Calculated properties

[DFT-PBEsol] ZnAsInS4 [Imma]: static permittivity = 24
[DFT-r2SCAN] Sn2Ba3O7 [Cmmm], +1% biaxial strain in the (001) plane: static permittivity = 22